Te(tBu)2 adsorbed on α-cristobalite SiO2(101) with 4.9 single silanols per nm², coverage 0.61 per nm², intact
functional: r²SCAN+rVV10
adsorption-induced deformation energy of the surface: 0.17 eV
distortion energy of the adsorbate, E_dist,ads: 0.01 eV
interaction energy between the distorted adsorbate and distorted surface: -1.01 eV
nonlocal dispersion contribution to the adsorption energy: -0.42 eV

H2S on Cl-terminated Si(111), all top-layer Si dangling bonds capped by Cl, coverage 0.87 per nm², intact
functional: r²SCAN+rVV10
adsorption-induced deformation energy of the surface: 0.00 eV
distortion energy of the adsorbate, E_dist,ads: 0.00 eV
interaction energy between the distorted adsorbate and distorted surface: -0.15 eV
nonlocal dispersion contribution to the adsorption energy: -0.09 eV
adsorption ΔZPE: 0.03 eV
highest-frequency harmonic mode of the adsorbate: 2705 cm-1